First-principles data

Ag7In3 [C2/m] by hybrid DFT (HSE06) (remark: doubtful: it includes the strain energy of another functional's geometry) -> E_form -0.06 eV per atom